First-principles data

NbZr$_{5}$C$_{2}$N$_{4}$ [#187] was studied in DFT-PBEsol, where its volume per atom equals 12 Å³/atom.
Si2ClF5 [I4mm] was studied in DFT-PBEsol (remark: doubtful), where its mean nearest-neighbor separation equals 1.750 Å and its unit cell dimension c equals 10.94 Å.